Formula; Space group; System; Method; Result
Hf2NbGe; P4/mmm; -; vdW-DF3-opt2; "density of states within about 0.2 eV of the Fermi level 0.755 states/eV per atom; mean Fermi velocity 3.472 10⁵ m/s"
Sc4AgZn5; P4/mmm; (110) surface, 4.6 Å film; GGA-PBEsol; density of states within about 0.2 eV of the Fermi level 1.060 states/eV per atom
ScIr2Ga4; R-3m; -; HSE; density of states within about 0.2 eV of the Fermi level 0.353 states/eV per atom
TiV2Mn; Immm; -; GGA-PBEsol; "density of states within about 0.2 eV of the Fermi level 1.036 states/eV per atom; mean Fermi velocity 3.056 10⁵ m/s"